{"compound": "ScHf2Zr4Ti", "space_group": "P4/mmm", "system": "V substituting for Ti, 1 in 4", "method": "HSE06", "remark": "doubtful: the cells may be in different spin or electronic states, so their differences needn't come from the stated change", "total magnetic moment per cell [Bohr magnetons]": 0.096}